Simulation summary

Task: estimate the r²SCAN with spin–orbit coupling result for TlHgAsS₃ in Cmce, No. 64.
Answer: σ/τ (undoped, 900 K) 0.00070 ×10¹⁸ per Ω m s